| crystal | space group | theory | C_abs/V of a small sphere in water (400–700 nm) [μm²/μm³] | C_abs/V of a small sphere in water (700–1350 nm) [μm²/μm³] |
|---|---|---|---|---|
| NbPd2Pt4 | C2/m | DFT-r2SCAN | 9.2 | 3.0 |